Calculated properties

Crystal & Case & Functional & Remark & Average distance from the Sc site to its 2 nearest neighbors [Å] \\
\hline
3R-ScCuO$_2$ & at 6 GPa & DFT (PBE) & doubtful & 1.960 \\